{"formula": "bare Ru(0001)", "case": "reaction HfCp2Cl2 → Hf(C5H5)2Cl* + Cl* (HfCp2Cl2 = dichlorobis(cyclopentadienyl)hafnium) at a full inhibitor layer of (dimethylamino)trimethylsilane (bound by SiMe3(NMe2) → SiC5H14N* + ½ H2; 1.9 per nm²), 1.57 nm² cell, gas at 10 Pa", "xc": "transition-state theory on rev-vdW-DF2//r2SCAN+rVV10", "remark": "not checked against measurements; a product has no bond to the surface, and might desorb; an unconfirmed saddle; other bonds change too; the inhibitors move aside, over an unknown barrier; the product can fall back, so it assumes a further step that takes 1 s; with estimated vibrations", "log10 of the net rate per site in s⁻¹, ignoring competing reactions (150 °C)": -14.2, "log10 of the net rate per site in s⁻¹, ignoring competing reactions (250 °C)": -14.3, "log10 of the net rate per site in s⁻¹, ignoring competing reactions (350 °C)": -14.3}
{"formula": "amorphous HfO2 film surface with an areal OH density of 6.7/nm²", "case": "reaction O-H* + HfCp(NMe2)3 → O-Hf(NMe2)3* + CpH (HfCp(NMe2)3 = (cyclopentadienyl)tris(dimethylamido)hafnium), lateral cell area 1.19 nm², under 10 Pa of gas", "xc": "transition-state theory on rev-vdW-DF2//r2SCAN+rVV10", "remark": "this method missed its lab check on sticking probabilities; a higher saddle may lie on the way; crowded by its periodic images; includes a rearrangement of the surface; one patch of a glass that a learned potential made; other bonds change too; with estimated vibrations", "log10 of the net rate per site in s⁻¹, ignoring competing reactions (150 °C)": -2.5, "log10 of the net rate per site in s⁻¹, ignoring competing reactions (250 °C)": -3.4, "log10 of the net rate per site in s⁻¹, ignoring competing reactions (350 °C)": -4.0, "log10 of the net rate per site in s⁻¹, ignoring competing reactions (450 °C)": -4.4}
{"formula": "amorphous SiO2 film surface with an areal OH density of 4.1/nm²", "case": "reaction O-H* + MoCl5 → O-MoCl4* + HCl at a full inhibitor layer of butyl(dimethylamino)dimethylsilane (bound by SiMe2(nBu)(NMe2) + H* → SiC6H15* + C2H7N; 2.1 per nm²), less one molecule per cell,, lateral cell area 1.45 nm², under 10 Pa of gas", "xc": "transition-state theory on r2SCAN+rVV10", "remark": "not checked against measurements; one patch of a glass that a learned potential made; the slab has a lower form; with estimated vibrations", "log10 of the net rate per site in s⁻¹, ignoring competing reactions (250 °C)": -0.8, "log10 of the net rate per site in s⁻¹, ignoring competing reactions (400 °C)": -0.9, "log10 of the net rate per site in s⁻¹, ignoring competing reactions (550 °C)": -0.9}
{"formula": "clean (100)-oriented TiN surface", "case": "reaction RuCp2 → C10H9Ru* + H* (by C-H scission, with the H going to the surface's N; RuCp2 = bis(cyclopentadienyl)ruthenium), lateral cell area 1.16 nm², under 10 Pa of gas", "xc": "transition-state theory on r2SCAN+rVV10", "remark": "this method missed its lab check on sticking probabilities; the product can fall back, so it assumes a further step that takes 1 s; with estimated vibrations", "log10 of the net rate per site in s⁻¹, ignoring competing reactions (150 °C)": -10.5, "log10 of the net rate per site in s⁻¹, ignoring competing reactions (250 °C)": -10.8, "log10 of the net rate per site in s⁻¹, ignoring competing reactions (350 °C)": -11.0, "log10 of the net rate per site in s⁻¹, ignoring competing reactions (450 °C)": -11.1}
{"formula": "β-Si3N4(0001) with 6.0 Si-H and 6.0 NH per nm²", "case": "reaction N-H* + RuO4 → N-RuO3(OH)*, 1.50 nm² cell, gas at 10 Pa", "xc": "transition-state theory on rev-vdW-DF2//r2SCAN+rVV10", "remark": "this method missed its lab check on sticking probabilities; an electron probably moves on adsorption; the product can fall back, so it assumes a further step that takes 1 s; with estimated vibrations", "log10 of the net rate per site in s⁻¹, ignoring competing reactions (150 °C)": -24.2, "log10 of the net rate per site in s⁻¹, ignoring competing reactions (250 °C)": -21.8, "log10 of the net rate per site in s⁻¹, ignoring competing reactions (350 °C)": -20.2, "log10 of the net rate per site in s⁻¹, ignoring competing reactions (450 °C)": -19.0}
{"formula": "clean molybdenum (110) surface", "case": "reaction Ta(NMe2)5 → TaC8H23N4* + C2H6N* + H* (in which further bonds part too; Ta(NMe2)5 = pentakis(dimethylamido)tantalum), lateral cell area 1.12 nm², under 10 Pa of gas", "xc": "transition-state theory on r2SCAN+rVV10", "remark": "this method missed its lab check on sticking probabilities; a lower path may exist; other bonds change too; the adsorbed molecule has a nearly broken bond", "log10 of the net rate per site in s⁻¹, ignoring competing reactions (150 °C)": 4.1, "log10 of the net rate per site in s⁻¹, ignoring competing reactions (250 °C)": 4.1, "log10 of the net rate per site in s⁻¹, ignoring competing reactions (350 °C)": 4.0, "log10 of the net rate per site in s⁻¹, ignoring competing reactions (450 °C)": 4.0}
{"formula": "clean tungsten (110) surface", "case": "reaction [C2H3O2]* + Hf(MeCp)2Me(OMe) → Me* + [C2H3O2]Hf(MeCp)2(OMe)* (Hf(MeCp)2Me(OMe) = methoxo(methyl)bis(methylcyclopentadienyl)hafnium) at a full inhibitor layer of acetic acid (bound by AcOH → C2H3O2* + ½ H2; 7.4 per nm²), less one molecule per cell,, lateral cell area 1.48 nm², under 10 Pa of gas", "xc": "transition-state theory on optB88-vdW//r2SCAN+rVV10", "remark": "not checked against measurements; from a constrained structure, not a true saddle; the final products' energy is unknown; with estimated vibrations", "log10 of the net rate per site in s⁻¹, ignoring competing reactions (150 °C)": -54.8, "log10 of the net rate per site in s⁻¹, ignoring competing reactions (250 °C)": -45.3, "log10 of the net rate per site in s⁻¹, ignoring competing reactions (350 °C)": -38.8}
{"formula": "hydroxylated monoclinic ZrO2(-111), with 4.5 bridging OH per nm²", "case": "reaction [C2H3O2]* + MoCl5 → Cl* + [C2H3O2]MoCl4* at a full inhibitor layer of acetic acid (bound by AcOH + OH* → C2H3O2* + H2O; 4.5 per nm²), 1.33 nm² cell, gas at 10 Pa", "xc": "transition-state theory on rev-vdW-DF2//r2SCAN+rVV10", "remark": "not checked against measurements; an unconfirmed saddle; in the adsorbed product the ligand only bridges to the surface; other bonds change too; the product can fall back, so it assumes a further step that takes 1 s; with estimated vibrations", "log10 of the net rate per site in s⁻¹, ignoring competing reactions (250 °C)": -8.2, "log10 of the net rate per site in s⁻¹, ignoring competing reactions (400 °C)": -9.5, "log10 of the net rate per site in s⁻¹, ignoring competing reactions (550 °C)": -10.3}